r²SCAN+rVV10 predicts that a neutral Be atom on In's site in H-covered InP(001)-2×2 (one H on each dimer, 1.39 nm² cell) (remark: a carrier lies partly on the slab's underside) has an average Be–host bond length for Be in the second atomic layer of 2.24 angstrom, a mean length of the Be atom's bonds to the host (in the fourth atomic layer) of 2.21 Å, a mean bond length ⟨d(Be–host)⟩ for Be at a site in the 6th atomic layer of 2.25 angstrom, a mean length of the Be atom's bonds to the host (in the eighth atomic layer) of 2.24 Å and a mean length of the Be atom's bonds to the host (in the tenth atomic layer) of 2.25 Å. r²SCAN+rVV10 gives the reaction Be (adatom) + Ga (top layer) → Be (top layer) + Ga (adatom) (incorporation of an adatom) on clean (112̄0) surface of GaN (1.14 nm² cell) a mean Be–host bond length (Be as an adatom) of 2.33 angstrom and an average bond length between Be in the topmost layer and the host atoms of 1.67 angstrom.